[r2SCAN molecular dynamics] disilicon dinitride oxide (Si2N2O), O primary knock-on atom (PKA), sinoite structure, axes c < b < a, bonded to 2 Si, 200-atom cell at 0 K, kicked about 3° off [001], 79° from pointing at a bonded neighbour, on a line that passes 0.2 Å from the O atom 4.8 Å ahead, one trajectory after a recoil of 17.2 eV (remark: may be off, as a trajectory didn't conserve energy well): PKA displacement at t = 28 fs = 2.72 angstrom, PKA displacement at t = 41.03 fs = 3.45 angstrom, PKA displacement at t = 63.31 fs = 3.83 angstrom, PKA displacement at t = 93.11 fs = 4.39 angstrom, PKA displacement at t = 140.43 fs = 4.56 angstrom, PKA displacement at t = 210.65 fs = 4.74 angstrom
[r2SCAN molecular dynamics] molybdenum disulphide (MoS2), Mo primary knock-on atom (PKA), 2H polytype, bonded to 6 S, 150-atom cell at 0 K, at r2SCAN+rVV10's lattice, kicked along [-1 0.52 0.48 0.11], 36° from pointing at a bonded neighbour, on a line that passes 0.9 Å from the Mo atom 3.0 Å ahead, one trajectory after a recoil of 32.6 eV: PKA displacement at t = 69.84 fs = 2.42 angstrom, PKA displacement at t = 102.45 fs = 2.62 angstrom, PKA displacement at t = 152.5 fs = 3.21 angstrom, PKA displacement at t = 226.63 fs = 3.73 angstrom, PKA displacement at t = 340.13 fs = 3.15 angstrom, PKA displacement at t = 510.38 fs = 3.65 angstrom
[r2SCAN molecular dynamics] IGZO (InGaZnO4), O primary knock-on atom (PKA), layered, Ga/Zn-ordered structure, axes b < a < c, bonded to 2 Ga and 2 Zn, 182-atom cell at 0 K, kicked about 3° off [010], 33° from pointing at a bonded neighbour, on a line that passes 0.2 Å from the O atom 3.3 Å ahead, one trajectory after a recoil of 17.2 eV (remark: may be off, as a trajectory didn't conserve energy well): PKA displacement at t = 314.51 fs = 3.84 angstrom, PKA displacement at t = 468.26 fs = 3.73 angstrom
[r2SCAN molecular dynamics] hafnia (HfO2), O primary knock-on atom (PKA), monoclinic baddeleyite structure, axes a < b < c, β = 99°, bonded to 4 Hf, 192-atom cell at 0 K, kicked about 3° off [100], 61° from pointing at a bonded neighbour, on a line that passes 1.1 Å from the O atom 2.8 Å ahead, one trajectory after a recoil of 42.8 eV: PKA displacement at t = 314.52 fs = 7.22 angstrom, PKA displacement at t = 468.27 fs = 7.20 angstrom
[r2SCAN molecular dynamics] boron nitride (BN) [F-43m, #216], B primary knock-on atom (PKA), bonded to 4 N, 184-atom cell at 0 K, kicked about 3° off [111], 3° from pointing at a bonded neighbour, on a line that passes 0.1 Å from the N atom 1.6 Å ahead, one trajectory after a recoil of 39.1 eV: PKA displacement at t = 23.12 fs = 0.52 angstrom, PKA displacement at t = 35.03 fs = 0.71 angstrom, PKA displacement at t = 51.66 fs = 0.05 angstrom, PKA displacement at t = 78.57 fs = 0.29 angstrom, PKA displacement at t = 114.45 fs = 0.04 angstrom
[r2SCAN molecular dynamics] antimony(III) telluride (Sb2Te3), Te primary knock-on atom (PKA), tetradymite structure, bonded to 3 Sb, 140-atom cell at 0 K, at r2SCAN+rVV10's lattice, kicked about 3° off [0001], 53° from pointing at a bonded neighbour, on a line that passes 2.3 Å from the Te atom 3.8 Å ahead, one trajectory after a recoil of 11.9 eV: PKA displacement at t = 79.61 fs = 2.66 angstrom, PKA displacement at t = 116.38 fs = 3.27 angstrom, PKA displacement at t = 176.38 fs = 3.35 angstrom, PKA displacement at t = 266.38 fs = 2.80 angstrom, PKA displacement at t = 393.88 fs = 1.40 angstrom, PKA displacement at t = 591.6 fs = 0.95 angstrom
[r2SCAN molecular dynamics] aluminum antimonide (AlSb) [F-43m, #216], Al primary knock-on atom (PKA), bonded to 4 Sb, 144-atom cell at 0 K, kicked along [-1 0.15 0.55], 46° from pointing at a bonded neighbour, on a line that passes 1.2 Å from the Sb atom 5.0 Å ahead, one trajectory after a recoil of 20.6 eV: PKA displacement at t = 404.51 fs = 4.83 angstrom, PKA displacement at t = 607.51 fs = 5.56 angstrom, PKA displacement at t = 911.2 fs = 4.83 angstrom, PKA displacement at t = 1369.18 fs = 4.84 angstrom
[r2SCAN molecular dynamics] indium phosphide (InP) [F-43m, #216], P primary knock-on atom (PKA), bonded to 4 In, 144-atom cell at 0 K, kicked about 3° off [110], 33° from pointing at a bonded neighbour, on a line that passes 0.2 Å from the P atom 4.2 Å ahead, one trajectory after a recoil of 17.2 eV: PKA displacement at t = 38.76 fs = 2.82 angstrom, PKA displacement at t = 57.2 fs = 3.86 angstrom, PKA displacement at t = 86.97 fs = 5.23 angstrom, PKA displacement at t = 131.93 fs = 6.08 angstrom, PKA displacement at t = 194.4 fs = 6.72 angstrom, PKA displacement at t = 293.54 fs = 6.70 angstrom
[r2SCAN molecular dynamics] InGaAs2, recoiling Ga atom, CuAu-ordered zinc blende structure, bonded to 4 As, 144-atom cell at 0 K, kicked about 3° off [111], 5° from pointing at a bonded neighbour, on a line that passes 0.2 Å from the As atom 2.5 Å ahead, one trajectory after a recoil of 13.1 eV: PKA displacement at t = 654.39 fs = 0.73 angstrom, PKA displacement at t = 976.89 fs = 0.48 angstrom